DFT results

| Formula | Space group | Case | Method | Remark | Result |
|---|---|---|---|---|---|
| Ga₅InAs₆ | P31m, no. 157 | - | DFT (PBEsol) | - | arithmetic mean of the Voigt and Reuss shear moduli 38.82 GPa; E_VRH 97.50 GPa; Γ-point frequency of the computational cell's topmost phonon branch 267.3 cm-1; formation energy referenced to the P63mc phases of InAs and GaAs 6.132 meV atom⁻¹; Poisson's ratio (Voigt–Reuss–Hill average) 0.256; Vickers hardness (empirical model) 5.862 GPa |
| LaGe2NbO8 | I-4 | - | DFT (PBEsol) | - | low-frequency dielectric constant 51.7 |
| ScCsSTe | R3m, no. 160 | - | PET-OMat-S (machine-learned potential) | - | volume per atom 31.0 A^3/atom |
| SnGeSi4 | I-4m2 | +1.2% shear strain between [110] and [001] | WC | - | calculated direct band gap 0.221 eV |
| Ru₂HfGe | Fm-3m, no. 225 | - | rev-vdW-DF2 | - | volume per atom 15.3 A^3/atom |
| Y2ZnAl | Amm2 | - | DFT (PBEsol) | without LO-TO splitting | ω_max(Γ) 282 cm-1 |
| TiHf₂N₂ | R-3m, no. 166 | shear strain of +2.25% between the [0001] and [1-100] directions | PBEsol+DMFT | - | largest paramagnetic-state d-shell local moment at long times 0.082 μ_B; largest instantaneous d-electron local moment 1.406 μ_B; mass enhancement factor 1.052 |
| NbGaO₄ | F-43m, no. 216 | -0.75% uniaxial strain parallel to [110] | r2SCANh | - | calculated bandgap energy 6.42 eV |